Computed values

Q: What does r2SCAN+U give for BeCo<sub>2</sub>Al<sub>6</sub>O<sub>12</sub> [R-3m]?
A: The frequency of the softest optical mode at the Brillouin-zone center is 107 cm-1.

Task: estimate the DFT (r2SCAN) result for MgSi(BO<sub>3</sub>)<sub>2</sub> [R-3].
Answer: G 119 GPa and Young modulus 293 GPa

Task: estimate the DFT (r2SCAN) result for MgCrB<sub>4</sub> [Immm].
Answer: volume per atom 8 Å^3/atom

Q: What does DFT (r2SCAN) give for MgTi<sub>4</sub>C<sub>2</sub>N<sub>3</sub> [R-3m]?
A: The E<sub>form</sub> is -1.4 eV atom⁻¹.

Q: What does DFT (r2SCAN) give for Mg<sub>5</sub>Pd<sub>6</sub>Bi [P4/mmm]?
A: The net spin moment is 0.0 Bohr magnetons per atom.

Q: What does DFT (r2SCAN) give for the (01-12) surface of Sc2Mo3O12 [R-3c]?
A: The VBM depth below vacuum is 8.6 eV.

Q: What does DFT (r2SCAN) give for LiZn<sub>2</sub>InO<sub>4</sub> [I4/mmm]?
A: The E<sub>form</sub> is -1.7 eV atom⁻¹.

Task: estimate the hybrid DFT (HSE06) result for K<sub>2</sub>PaSbO<sub>6</sub> [Fm-3m].
Answer: theoretical E<sub>gap</sub> 5.0 eV

Q: What does DFT-PBEsol give for Cs<sub>2</sub>Pd<sub>3</sub>S<sub>4</sub> [Fmmm]?
A: The G is 10 GPa and the Young modulus is 25 GPa.

Q: What does r2SCAN+rVV10 give for the (111) surface plane of L21 Fe<sub>2</sub>TiSn?
A: The specific surface energy is 2.2 J/m^2.

Task: estimate the DFT (r2SCAN) result for HfMo<sub>6</sub>S<sub>8</sub> [R-3].
Answer: K<sub>0</sub> 116 GPa

Q: What does DD-r2SCANH with spin-orbit coupling give for BaLuHO2 [P3221]?
A: The theoretical E<sub>gap</sub> is 6.2 eV.